Simulation summary

| compound | space group | case | functional | remark | result | measured |
|---|---|---|---|---|---|---|
| NiP₂SnSe₆ | C2, no. 5 | free-standing 2D crystal, 1L | PBEsol | - | largest spin moment on one atom 1.090 μB | - |
| Si₃N₄ | - | slab cut parallel to the (0001) plane, thickness ≈ 7 Å, As substituted for the outermost N | HSE06@PBE | - | electron affinity 3.91 eV | - |
| TaWMoP₃ | P3m1, no. 156 | - | PET-OMat-S (machine-learned potential) | - | volume 15.0 Å³/atom | - |
| ordered Sn₀.₂₅Ge₀.₂₅Si₀.₅O₂ | P3, no. 143 | - | r2SCAN | - | energy of formation -2.30 eV/atom | - |
| SnSi5C6 | P3m1 | Ga substituting for Si (site 2 of 5), 1 in 20 | PBEsol | - | calculated widest gap near the Fermi level 1.242 eV; calculated gap between filled and empty levels 0.000 eV | - |
| TaZrTeS₃ | Pm, no. 6 | - | PBE+D3(BJ) | - | density of states within about 0.4 eV of the Fermi level 0.400 states/eV per atom; energy of mixing from TaZrS4 and TaZrTe4 in the P2/m structure 8.962 meV/atom | - |
| Zn2SSe | I-42m | P substituting for S (site 2 of 2), 12.5% P | PBE | doubtful | net spin moment of the cell 0.331 μB; largest spin moment on one atom 0.070 μB | - |
| Ga₂AlN₃ | Imm2, no. 44 | (0 1 0) surface plane, d_slab = 4.8 Å | PBE | - | surface energy 1.81 J/m2 | - |
| ordered Hf₀.₅Zr₀.₅N | P3̄m1, no. 164 | - | LDA | - | density of states within about 0.4 eV of the Fermi level 0.253 states/eV per atom | - |
| NiAg₂Al₅ | Pmm2, no. 25 | (1 1 0) surface plane, d_slab = 4.7 Å | PBEsol | - | work function 4.47 eV | - |
| CuZnO2 | Pmma | (110) surface, 6.0 Å film | r²SCAN+D3(BJ)-ATM | - | density of states within about 0.2 eV of the Fermi level 0.442 states/eV per atom | - |
| rutile-type SiO₂ | - | (1 1 0) surface plane, d_slab = 15.0 Å | PBE | - | ionization energy 7.89 eV | SiO2 (amorphous): ionisation energy = 9.4 eV |
| ScTaPt₂ | Amm2, no. 38 | (0 1 0) surface plane, d_slab = 8.7 Å | PBEsol | - | work function 4.00 eV | - |
| rock-salt CdS | - | neutral missing cadmium atom (v_Cd), supercell of 32 atoms, under cadmium-rich conditions | MACE-MPA-0+D3(BJ) (machine-learned potential) | - | defect formation energy 2.61 eV | - |
| WVS₂Se₂ | P3m1, no. 156 | arsenic at the sulfur position (As_S) (next to 3 W), 12.5% As doping | HSE06 | - | net spin moment of the cell 4.694 μB; largest spin moment on one atom 1.059 μB | - |
| rhombohedral Sb | - | neutral lattice vacancy (v_Sb), 32-atom simulation cell | PBEsol | doubtful | density of states within about 0.4 eV of the Fermi level 0.329 states/eV per atom | - |
| Si₄C₃Ge | P4̄m2, no. 115 | phosphorus at the carbon position (P_C) (site 2 of 2), site fraction 1/12 | PBE+SOC | doubtful | density of states within about 0.4 eV of the Fermi level 0.180 states/eV per atom | - |
| Ti2N2ClBr | R3m | sheet, 1 layer | PBE+D3(BJ) | - | mean distance to the nearest neighbour 2.229 Å; height between the outermost atoms 6.080 Å; lattice constant a 3.397 Å | - |
| ThGeSe | I4/mmm, no. 139 | - | AM05 | doubtful | density of states within about 0.4 eV of the Fermi level 0.214 states/eV per atom | - |
| Al₂NP | R3m, no. 160 | germanium at the phosphorus position (Ge_P), site fraction 1/7 | PET-OMat-S (machine-learned potential) | doubtful: it includes the strain energy of another functional's geometry | substitution energy 1.90 eV | - |
| LaCu2Sn2 | P4/nmm | - | PBEsol | doubtful | density of states within about 0.2 eV of the Fermi level 0.336 states/eV per atom | - |
| AuPS₄ | I4̄, no. 82 | (1 0 0) surface plane, d_slab = 13.1 Å | vdW-DF-cx | - | calculated band gap 0.55 eV | - |
| Ga₂AlN₂P | P3m1, no. 156 | oxygen at the nitrogen position (O_N) (site 4 of 4), site fraction 1/12 | r2SCAN | - | substitution energy -0.83 eV | - |
| Y₃LuHf₈Zr₄ | P6̄m2, no. 187 | - | MACE-MPA-0 (machine-learned potential) | - | elastic constant C44 38.27 GPa; highest zone-centre vibration of the computed cell 145.0 cm⁻¹; energy of mixing from LuHf2Zr and YHf2Zr in the P-6m2 structure 0.785 meV/atom; Poisson's ratio (Hill average) 0.291; longitudinal speed of sound in a polycrystal 3.725 km/s; transverse speed of sound in a polycrystal 2.021 km/s | - |
| NbW₂SiGe₅ | Cm, no. 8 | (0 1 0) surface plane, d_slab = 4.7 Å | PBEsol | - | mean distance to the nearest neighbour 2.601 Å; distance between the film's outermost nuclei 3.703 Å; shortest distance between two atoms 2.483 Å | - |
| rhombohedral Bi | R-3m | (0001) surface, 15.5 Å film | r2SCAN | doubtful | work function 4.12 eV | Bi (R-3m): work function = 4.4 eV (average over several experimental determinations) |
| Hf2ZrMoPb2 | Immm | (001) surface, 7.6 Å film | PBE | - | work function 4.18 eV | - |
| ordered Sn₀.₅Ge₀.₅Sb₂Te₄ | P2/m, no. 10 | free-standing 2D crystal, 2 layers thick | LDA | - | calculated band gap 0.34 eV | - |
| Co₂NiSi₆ | P3̄m1, no. 164 | iron at the cobalt position (Fe_Co), 25% Fe doping | PBEsol | - | density of states within about 0.4 eV of the Fermi level 0.308 states/eV per atom | - |
| Mg₂HgSeTe₂ | I4̄m2, no. 119 | gold at the mercury position (Au_Hg), site fraction 1/5 | PBEsol | - | lattice constant a 4.447 Å; lattice constant c 18.73 Å; mean distance from the doped site to its 4 nearest neighbours 2.691 Å; change in volume per atom -0.949 % | - |
| 2H-ZnS | - | (101̄0) surface plane, d_slab = 13.1 Å | PBEsol | - | surface energy 0.47 J/m2 | - |
| LaNiBN | P4/nmm, no. 129 | (1 0 0) surface plane, d_slab = 7.5 Å | r2SCAN | - | density of states within about 0.2 eV of the Fermi level 0.493 states/eV per atom | - |